## junction between In0.3125Al0.125Ga0.5625P0.6875Sb0.3125 and GaAs1−xPx (x = 0.0625), pseudomorphic on GaAs(001)
HSE06 + SOC results
conduction band offset Ec(GaAs0.9375P0.0625) − Ec(In0.3125Al0.125Ga0.5625P0.6875Sb0.3125): -0.249 eV
valence band offset Ev(In0.3125Al0.125Ga0.5625P0.6875Sb0.3125) − Ev(GaAs0.9375P0.0625): 0.254 eV
computed bandgap of In0.3125Al0.125Ga0.5625P0.6875Sb0.3125: 1.35 eV
computed bandgap of GaAs0.9375P0.0625: 1.35 eV

## ScAs (100)/BaO2 (001)
r2SCAN+rVV10 results
minimum distance across the interface d_min: 2.27 Å
potential step due to the interface dipole: 2.24 eV

## Fm-3m Co2FeAl(100) on Fm-3m La(100)
r2SCAN+rVV10 results
work of separation per unit area: 3.49 J/m^2
minimum distance across the interface d_min: 2.25 Å
contact potential Vc: 1.39 eV

## V3Sc/amorphous Al2O3 gate stack
r2SCAN with HSE06 band edges results
remark: a learned potential made the glass; doubtful
Schottky barrier Φp: 4.84 eV

## Co2Si/AlSb (001) metal-semiconductor junction
r2SCAN with HSE06 band edges results
remark: this method failed a lab check: a barrier's change between two contacts on one III–V crystal; this method failed a lab check: a barrier's change between two nitrides or other such compounds on Si or Ge
Schottky barrier Φn: 0.877 eV
Schottky barrier Φp: 0.694 eV

## LuPd (100)/LaCuO2 (11-20) contact
r2SCAN+rVV10 with HSE06 band edges results
remark: this method failed a lab check: a barrier's change between two metals on one substrate
Schottky barrier Φn: 1.00 eV
Schottky barrier Φp: 2.81 eV

## KMgF3 (110)/AgAlS2 (101)
r2SCAN+rVV10 with HSE06 band edges results
valence band offset Ev(KMgF3) − Ev(AgAlS2): -5.07 eV
conduction band offset Ec(KMgF3) − Ec(AgAlS2): 1.54 eV

## MnSi/amorphous HfSiO4 gate stack
r2SCAN with HSE06 band edges results
remark: a learned potential made the glass; doubtful
Schottky barrier Φp: 4.25 eV